{"formula": "ordered Sr0.5Ca0.5AuPb", "sg": "P-3m1", "xc": "OFR2", "enthalpy of formation [eV atom⁻¹]": -0.62}
{"formula": "americium(III) oxychloride", "sg": "P4/nmm", "xc": "PBEsol+SOC", "magnetic moment per atom [μ_B/atom]": 1.89}
{"formula": "ordered MnTe0.375Se0.625", "sg": "Cm", "case": "same cell size and shape as Zn8Te3Se5", "xc": "HSE06 hybrid DFT", "magnetic moment per atom [μ_B/atom]": 2.50}
{"formula": "Sr3Mg2P4", "sg": "C2/m", "case": "+2% biaxial strain in the (100) plane", "xc": "DFT (PBEsol)", "ΔE vs. the undeformed cell [meV per atom]": 6.382, "mean in-plane normal stress in the tension-positive convention [GPa]": 2.147}
{"formula": "CdGa4As4Se", "sg": "Cm", "xc": "r2SCAN meta-GGA", "cell volume per atom [Å3/atom]": 23.8}
{"formula": "cubic perovskite rubidium cadmium trifluoride", "xc": "HSE06 hybrid DFT", "lattice parameter along the a axis [Å]": 4.457, "crystal density [g/cm³]": 4.780, "average nearest-neighbour interatomic distance [Å]": 2.413, "experiment": "a = 4.399 Å (cubic perovskite), density 4.971 g/cm³ (perovskite (cubic), 298 K, X-ray)"}
{"formula": "ordered Sn1.5Si2.5GeC3", "sg": "P3m1", "case": "-0.8% (0001) biaxial strain", "xc": "rev-vdW-DF2", "DOS within ~0.4 eV of EF [states/eV per atom]": 0.169, "ΔE vs. the undeformed cell [meV per atom]": 1.785, "mean in-plane normal stress in the tension-positive convention [GPa]": -2.393}
{"formula": "Ag8In3Sn", "sg": "R3m", "case": "+2% [0001] uniaxial strain", "xc": "PET-OMat-S (machine-learned potential)", "cell volume per atom [Å3/atom]": 21.0}
{"formula": "Ag9Cu", "sg": "C2/m", "case": "+2% uniaxial strain along [001]", "xc": "DFT (PBEsol)", "cell volume per atom [Å3/atom]": 16.2}
{"formula": "Mo2TaVSe8", "sg": "Pmm2", "xc": "DFT-LDA", "remark": "doubtful: it includes the strain energy of another functional's geometry", "enthalpy of formation [eV atom⁻¹]": -0.71}
{"formula": "Fe2Pt3Ni7", "sg": "C2/m", "xc": "SOGGA", "remark": "doubtful: it includes the strain energy of another functional's geometry", "enthalpy of formation [eV atom⁻¹]": -0.11}
{"formula": "La3TaS7", "sg": "Cmcm", "case": "+3% (001) biaxial strain", "xc": "HSE06 hybrid DFT", "theoretical energy gap [eV]": 1.94}
{"formula": "Sn2C3", "sg": "Imm2", "xc": "rev-vdW-DF2", "DOS within ~0.2 eV of EF [states/eV per atom]": 0.227}
{"formula": "C6H14N2", "sg": "P2_1/c", "case": "+2.25% (001) biaxial strain", "xc": "rVV10", "electron band mass [m0]": 1.45}
{"formula": "trifluorochlorosilane", "sg": "Cmc2_1", "case": "at 4 GPa", "xc": "HSE06+D3", "theoretical Eg (direct) [eV]": 8.211}
{"formula": "Fe2Rh3Pt2Ni", "sg": "Pmm2", "case": "same cell size and shape as Fe2Co3Pt2Ni", "xc": "DFT-LDA", "degree of spin polarisation around EF [%]": -6.12, "highest spin magnetic moment among all atomic sites [Bohr magnetons]": 2.631}